r²SCAN+rVV10 predicts that V_Pb at a (100) 180° domain wall in tetragonal PbTiO3 (under SrTiO3 epitaxial constraint on a and b, charge state -2, defect at (0, 0, 0) in paraelectric-cell coordinates, wall area per defect 65 Å², wall advancing as a flat plane) (remark: not checked against measurements; uncorrected for its images' field, which can attract the wall) has an E_b (wall step through the defect, easier direction) of 0.244 eV, a migration barrier for the domain-wall step through the defect, harder direction of 0.369 eV, an overall energy barrier for the domain wall to pass the defect, easier direction of 0.508 eV and an overall migration barrier of the domain wall past the defect in the harder direction of 0.509 eV.
LDA on r²SCAN+rVV10 geometries gives Mg in place of Zn at the 180° domain wall on (11-20) in wurtzite ZnO (the armchair inversion boundary, charge 0, one defect per 116 Å² of wall, wall moving held flat) (remark: not checked against measurements) an E_b (wall step through the defect, easier direction) of 1.041 eV, a migration barrier for the domain-wall step through the defect, harder direction of 1.041 eV, an overall energy barrier for the domain wall to pass the defect, easier direction of 1.052 eV, an overall migration barrier of the domain wall past the defect in the harder direction of 1.052 eV and a barrier to domain-wall motion in the defect-free reference, same wall area of 1.039 eV.
r²SCAN+rVV10 predicts that a vacancy of Al at the 180° domain wall on (10-10) in wurtzite AlN (the zigzag inversion boundary IDB*, charge -3, one defect per 93 Å² of wall, wall moving held flat) (remark: not checked against measurements; uncorrected for its images' field, which can attract the wall) has an E_b (wall step through the defect, easier direction) of 1.594 eV, a migration barrier for the domain-wall step through the defect, harder direction of 2.591 eV, an overall energy barrier for the domain wall to pass the defect, easier direction of 3.804 eV and an overall migration barrier of the domain wall past the defect in the harder direction of 3.970 eV.
PBEsol on r²SCAN+rVV10 geometries gives a vacant O site at the 180° domain wall lying in the (010) plane of the polar o-phase (Pca2₁) of HfO2 (with the tetragonal pattern reversed and the polar layers in register, which is locally Pbca, at +1% biaxial strain across the polar axis, charge +2, defect at (0.25, 0.25, 0.25) of the non-polar parent's cell, 4-fold O site, one defect per 53 Å² of wall, wall moving with oxygen crossing the cation plane) (remark: not checked against measurements; uncorrected for its images' field, which can attract the wall) an E_b (wall step through the defect, easier direction) of 1.217 eV, a migration barrier for the domain-wall step through the defect, harder direction of 1.247 eV, an overall energy barrier for the domain wall to pass the defect, easier direction of 1.296 eV and an overall migration barrier of the domain wall past the defect in the harder direction of 1.296 eV.
PBEsol on r²SCAN+rVV10 geometries gives Fe_Ga at the 180° (10-10) domain wall in wurtzite GaN (IDB* zigzag wall, q = 0, 99 Å² of wall per defect, wall kept planar as it moves) (remark: not checked against measurements) an E_b (wall step through the defect, easier direction) of 3.063 eV, a migration barrier for the domain-wall step through the defect, harder direction of 3.128 eV, an overall energy barrier for the domain wall to pass the defect, easier direction of 3.381 eV, an overall migration barrier of the domain wall past the defect in the harder direction of 3.382 eV and a barrier to domain-wall motion in the defect-free reference, same wall area of 3.305 eV.
PBEsol on r²SCAN+rVV10 geometries predicts that Si in place of Al at the 180° domain wall on (21-30) in wurtzite AlN (an IDB* with a kink every 2½ cells, whose step moves those kinks, charge +1, one defect per 82 Å² of wall) (remark: not checked against measurements; uncorrected for its images' field, which can attract the wall) has an E_b (wall step through the defect, easier direction) of 1.479 eV, a migration barrier for the domain-wall step through the defect, harder direction of 1.479 eV, an overall energy barrier for the domain wall to pass the defect, easier direction of 1.479 eV and an overall migration barrier of the domain wall past the defect in the harder direction of 1.544 eV.
HSE06 on r²SCAN+rVV10 geometries predicts that a vacancy of O at the 180° domain wall on (11-20) in R3c LiNbO3 (wall of Y type, charge +2, defect at (0.625, 0.875, 0.25) in the non-polar parent phase's rhombohedral cell, coverage of one defect per 82 Å² of wall) (remark: not checked against measurements; uncorrected for its images' field, which can attract the wall) has an E_b (wall step through the defect, easier direction) of 0.159 eV, a migration barrier for the domain-wall step through the defect, harder direction of 0.296 eV, an overall energy barrier for the domain wall to pass the defect, easier direction of 0.394 eV and an overall migration barrier of the domain wall past the defect in the harder direction of 0.425 eV.
r²SCAN+rVV10 gives B_Al at the 180° (10-10) domain wall in wurtzite AlN (IDB* zigzag wall, q = 0, 93 Å² of wall per defect, wall kept planar as it moves) (remark: not checked against measurements) an E_b (wall step through the defect, easier direction) of 2.854 eV, a migration barrier for the domain-wall step through the defect, harder direction of 2.921 eV, an overall energy barrier for the domain wall to pass the defect, easier direction of 3.267 eV, an overall migration barrier of the domain wall past the defect in the harder direction of 3.267 eV and a barrier to domain-wall motion in the defect-free reference, same wall area of 3.109 eV.
r²SCAN on r²SCAN+rVV10 geometries predicts that a proton bound to O at the 180° domain wall on (100) in tetragonal BaTiO3 (under SrTiO3 epitaxial constraint on a and b, charge state +1, defect at (0.5, 0, 0.5) in paraelectric-cell coordinates, wall area per defect 65 Å², wall advancing as a flat plane) (remark: not checked against measurements; the path didn't fully converge; uncorrected for its images' field, which can attract the wall) has an E_b (wall step through the defect, easier direction) of 0.397 eV, a migration barrier for the domain-wall step through the defect, harder direction of 0.397 eV, an overall energy barrier for the domain wall to pass the defect, easier direction of 0.397 eV and an overall migration barrier of the domain wall past the defect in the harder direction of 0.397 eV.
LDA on r²SCAN+rVV10 geometries gives Be_Ga at the 180° (10-10) domain wall in wurtzite GaN (IDB* zigzag wall, q = -1, 99 Å² of wall per defect, wall kept planar as it moves) (remark: not checked against measurements; uncorrected for its images' field, which can attract the wall) an E_b (wall step through the defect, easier direction) of 3.269 eV, a migration barrier for the domain-wall step through the defect, harder direction of 3.392 eV, an overall energy barrier for the domain wall to pass the defect, easier direction of 3.597 eV and an overall migration barrier of the domain wall past the defect in the harder direction of 3.597 eV.
HSE06 on r²SCAN+rVV10 geometries gives substitutional Ta_Hf defect at the (010) 180° domain wall of Pca2_1 Hf0.5Zr0.5O2 (Pbca-type DW (tetragonal-mode reversal, no polar-layer shift), alternating (001) cation planes, charge state +1, defect site (0, 0, 0) of the nonpolar parent, 53 Å² of DW per defect, DW migration with O crossing the cation plane) (remark: not checked against measurements; uncorrected for its images' field, which can attract the wall) an E_b (wall step through the defect, easier direction) of 0.934 eV, a migration barrier for the domain-wall step through the defect, harder direction of 0.943 eV, an overall energy barrier for the domain wall to pass the defect, easier direction of 0.984 eV and an overall migration barrier of the domain wall past the defect in the harder direction of 0.986 eV.
r²SCAN on r²SCAN+rVV10 geometries gives Yb_Al at the 180° (21-30) domain wall in wurtzite AlN (array of kinks spaced 2.5 cells apart on an IDB*, wall moves as the kinks move, defect of charge 0, wall area 82 Å²/defect) (remark: not checked against measurements) an E_b (wall step through the defect, easier direction) of 0.823 eV, a migration barrier for the domain-wall step through the defect, harder direction of 0.849 eV, an overall energy barrier for the domain wall to pass the defect, easier direction of 1.148 eV, an overall migration barrier of the domain wall past the defect in the harder direction of 1.164 eV and a barrier to domain-wall motion in the defect-free reference, same wall area of 1.027 eV.
r²SCAN on r²SCAN+rVV10 geometries gives a proton bound to O at the 180° domain wall on (100) in tetragonal PbTiO3 (under SrTiO3 epitaxial constraint on a and b, charge state +1, defect at (0.5, 0, 0.5) in paraelectric-cell coordinates, wall area per defect 65 Å², wall advancing as a flat plane) (remark: not checked against measurements; uncorrected for its images' field, which can attract the wall) an E_b (wall step through the defect, easier direction) of 0.452 eV, a migration barrier for the domain-wall step through the defect, harder direction of 0.452 eV, an overall energy barrier for the domain wall to pass the defect, easier direction of 0.571 eV and an overall migration barrier of the domain wall past the defect in the harder direction of 0.572 eV.
r²SCAN+rVV10 gives a vacant O site at the 180° domain wall lying in the (010) plane of the polar o-phase (Pca2₁) of Hf0.5Zr0.5O2 (wall propagation by O passage through the cation plane, tetragonal mode flipped with zero polar-layer shift (local Pbca stacking), (001)-layered cations, defect charge +1, 3-fold O site at (0.25, 0.75, 0.25) of the nonpolar prototype cell, areal defect density 1/(53 Å²)) (remark: not checked against measurements; uncorrected for its images' field, which can attract the wall) an E_b (wall step through the defect, easier direction) of 0.739 eV, a migration barrier for the domain-wall step through the defect, harder direction of 0.844 eV, an overall energy barrier for the domain wall to pass the defect, easier direction of 0.886 eV and an overall migration barrier of the domain wall past the defect in the harder direction of 0.887 eV.
HSE06 on r²SCAN+rVV10 geometries predicts that Hf_Al at the 180° (11-20) domain wall in wurtzite AlN (armchair inversion domain wall, charge state q = +1, areal defect density 1/(107 Å²), flat-wall motion) (remark: not checked against measurements; uncorrected for its images' field, which can attract the wall) has an E_b (wall step through the defect, easier direction) of 1.749 eV, a migration barrier for the domain-wall step through the defect, harder direction of 1.749 eV, an overall energy barrier for the domain wall to pass the defect, easier direction of 2.057 eV and an overall migration barrier of the domain wall past the defect in the harder direction of 2.057 eV.
r²SCAN on r²SCAN+rVV10 geometries predicts that substitutional Ce_Hf defect at the (010) 180° domain wall of Pca2_1 HfO2 (same tetragonal distortion in both domains, no polar-layer offset, q = 0, defect at nonpolar parent coordinates (0, 0, 0), 53 Å² of DW per defect, DW motion without O leaving its cation tetrahedron) (remark: not checked against measurements) has an E_b (wall step through the defect, easier direction) of 0.057 eV, a migration barrier for the domain-wall step through the defect, harder direction of 0.326 eV, an overall energy barrier for the domain wall to pass the defect, easier direction of 0.528 eV, an overall migration barrier of the domain wall past the defect in the harder direction of 0.553 eV and a barrier to domain-wall motion in the defect-free reference, same wall area of 0.282 eV.